DFT results

At the EV93 level, a Li dopant on a Cu site (site 1 of 3) in orthorhombic Cu<sub>5</sub>Pt<sub>3</sub> (Cmmm) (sublattice concentration 1/20) shows an average DOS within approximately ±0.4 eV of the Fermi level of 0.680 states/eV per atom.